Calculations on VTcF6 (R-3) (transition: Curie) with r²SCAN+U fit to orders, Monte Carlo yield a Curie temperature T_C by total-energy mapping of 289 K.
Calculations on indium zirconium fluoride (In2ZrF6) (#58) with DFT-PBE yield a total magnetic moment per atom of 0.00 μB per atom.